First-principles data

Formula	Case	Functional	Remark	Result
amorphous In-Ga-Zn oxide (In:Ga:Zn = 3:1:1)	nearest metal to an H on metal at interstitial H (charge -1)	LAK on r2SCAN geometries	such values missed their lab check; a learned potential made the glass; some sites include a lasting rearrangement of the glass; most sites probably have a lower form	average absolute value of e²qQ/h (C_Q) for ⁶⁷Zn at 11 such sites occupied by zinc 16.6 MHz; smallest magnitude of C_Q = e²qQ/h for ⁶⁷Zn among 11 sites where the species is Zn 9.6 MHz; unsigned ⁶⁷Zn QCC (C_Q), max. over 11 Zn sites 24.2 MHz; standard deviation (1σ) of the magnitude of the ⁶⁷Zn quadrupolar coupling constant C_Q over 11 Zn sites 4.9 MHz; ⁶⁷Zn NQCC magnitude abs(C_Q), averaged over the 7 sites where it is bonded to 3 O and 1 H 16.0 MHz; ⁶⁷Zn NQCC magnitude abs(C_Q), averaged over the 4 sites where it is bonded to 4 O and 1 H 17.7 MHz
amorphous In-Ga-Zn oxide (In:Ga:Zn = 3:2:1)	metal with a share of the trapped electrons at an O vacancy (charge 0)	r2SCAN	such values missed their lab check; a learned potential made the glass	average absolute value of e²qQ/h (C_Q) for ⁶⁷Zn at 5 such sites occupied by zinc 20.4 MHz; smallest magnitude of C_Q = e²qQ/h for ⁶⁷Zn among 5 sites where the species is Zn 10.9 MHz; unsigned ⁶⁷Zn QCC (C_Q), max. over 5 Zn sites 27.1 MHz; standard deviation (1σ) of the magnitude of the ⁶⁷Zn quadrupolar coupling constant C_Q over 5 Zn sites 6.1 MHz
amorphous mixed oxide of indium, gallium and zinc in the atomic proportions 3:1:2	nearest metal to an H on metal at an O vacancy holding one H (charge -1; with two electrons trapped on metals)	LAK on r2SCAN geometries	such values missed their lab check; a learned potential made the glass; most sites may ionize in a larger cell; most sites are probably less stable than at charge +1	average absolute value of e²qQ/h (C_Q) for ⁶⁷Zn at 9 such sites occupied by zinc 20.2 MHz; smallest magnitude of C_Q = e²qQ/h for ⁶⁷Zn among 9 sites where the species is Zn 9.4 MHz; unsigned ⁶⁷Zn QCC (C_Q), max. over 9 Zn sites 27.8 MHz; standard deviation (1σ) of the magnitude of the ⁶⁷Zn quadrupolar coupling constant C_Q over 9 Zn sites 6.1 MHz; average absolute value of e²qQ/h (C_Q) for ⁷¹Ga at 4 such sites occupied by gallium 24.3 MHz; minimum absolute ⁷¹Ga quadrupolar coupling constant C_Q among 4 sites where that atom is Ga 21.0 MHz